Calculated properties

Task: estimate the HISS result for Ca_La (next to 8 La, 2 Ru and 2 Sn) in intermetallic La4RuSn (space group No. 15) (sublattice concentration 1/16) (remark: doubtful: the cells may differ in a second way, such as a distortion that only some of them made, so their differences needn't come from the stated change).
Answer: density of states within about 0.4 eV of the Fermi level 0.685 states/eV per atom

Q: What does r2SCAN-L give for Heusler ScPd2Pb?
A: The volume is 18.6 Å³ per atom.

Q: What does LDA+U give for zirconium titanate (ZrTiO4) (space group No. 113)?
A: The volume is 11.4 Å³ per atom.

Q: What does DFT-r2SCAN give for Ga_Sn in a sheet of HfSn2S6 (hafnium tin sulfide) (sublattice concentration 1/8)?
A: The work function is 7.17 eV.